stepped Ag(100) surface with a single Mo adatom at a close-packed step
functional: r2SCAN+rVV10
remark: this method missed its lab check on metal adatoms; one such structure, met by chance
atomic adsorption energy with respect to the isolated atom, once incorporated into or reconstructing the surface: -2.787 eV

a single W adatom on monolayer WSe2 under 1.5% of biaxial tension
functional: r2SCAN+rVV10
remark: this method missed its lab check on metal adatoms; one such structure, met by chance
atomic adsorption energy with respect to the isolated atom, once incorporated into or reconstructing the surface: -4.193 eV

single W atom adsorbed on Au(111) at a biaxial strain of −3%
functional: r2SCAN+rVV10
remark: this method missed its lab check on metal adatoms; a lower site may have been missed; one such structure, met by chance
atomic adsorption energy with respect to the isolated atom, once incorporated into or reconstructing the surface: -5.214 eV

a single Fe adatom at an A step (with a square microfacet) of Pd(111)
functional: PBEsol
remark: the same calculation in r2SCAN+rVV10 missed its lab check on metal adatoms; one such structure, met by chance
atomic adsorption energy with respect to the isolated atom, once incorporated into or reconstructing the surface: -5.611 eV

one Si adatom on F/TiN(111) (θ_F = 1 ML, F on the sites of the next N layer)
functional: r2SCAN+rVV10
remark: not checked against measurements; functionals disagree on its spin; an idealized termination; one such structure, met by chance
atomic adsorption energy with respect to the isolated atom, once incorporated into or reconstructing the surface: -2.833 eV

a single Mn adatom on Hf(0001)
functional: PBEsol
remark: the same calculation in r2SCAN+rVV10 missed its lab check on metal adatoms; one such structure, met by chance
atomic adsorption energy with respect to the isolated atom, once incorporated into or reconstructing the surface: -3.977 eV

isolated Ru atom on a single MoTe₂ layer
functional: r2SCAN+rVV10
remark: this method missed its lab check on metal adatoms; one such structure, met by chance
atomic adsorption energy with respect to the isolated atom, once incorporated into or reconstructing the surface: -4.134 eV

single W adatom on Ru(1 ML, pseudomorphic)/Pt(111)
functional: PBEsol
remark: the same calculation in r2SCAN+rVV10 missed its lab check on metal adatoms; the added element's arrangement is assumed; one such structure, met by chance
atomic adsorption energy with respect to the isolated atom, once incorporated into or reconstructing the surface: -9.406 eV

a single Mo adatom at a B step (with a triangular microfacet) of fcc Co(111)
functional: RPBE
remark: the same calculation in r2SCAN+rVV10 missed its lab check on metal adatoms; functionals disagree on its spin; one such structure, met by chance
atomic adsorption energy with respect to the isolated atom, once incorporated into or reconstructing the surface: -4.109 eV

Hf monomer at an A step (square microfacet) on Cu(111)
functional: r2SCAN+rVV10
remark: this method missed its lab check on metal adatoms; one such structure, met by chance
atomic adsorption energy with respect to the isolated atom, once incorporated into or reconstructing the surface: -6.116 eV

a single Re adatom on bare GaN(10-10)
functional: r2SCAN+rVV10
remark: this method missed its lab check on metal adatoms; a lower site may have been missed; one such structure, met by chance
atomic adsorption energy with respect to the isolated atom, once incorporated into or reconstructing the surface: -3.543 eV

lone hafnium adatom on otherwise adsorbate-free β-Si₃N₄(0001)
functional: r2SCAN+rVV10
remark: this method missed its lab check on metal adatoms; a lower site may have been missed; the surface is metastable, as it has a lower form; one such structure, met by chance
atomic adsorption energy with respect to the isolated atom, once incorporated into or reconstructing the surface: -9.876 eV